interstitial C near the interface of SiO2 on the polar faces of 4H-SiC, 4H-SiC(000-1)/a-SiO2, C face, interface 2, 4.5 Å into a-SiO2, with 1 O + 1 Si nearest neighbours in charge state +2 and 1 O + 2 Si in charge state -2 by hybrid DFT (HSE06) (remark: one site in one model; this method missed its lab check) => A_iso(C-13) at the site of maximum spin density, q = -1 220.1 MHz